Computed values

P on Si's site with added H near the interface of SiO2 on the polar faces of 4H-SiC, 5.8 Å into the 4H-SiC from interface 1, the Si face, (0001), of 4H-SiC against SiO2 | TASK (remark: one site in one model; a metastable level in HSE06; the passivant doesn't stay bonded at the defect; the same calculation in HSE06 missed its lab check) | transition level above valence band of 4H-SiC (+2/+1) 1.86 eV | transition level above valence band of 4H-SiC (+1/0) 0.37 eV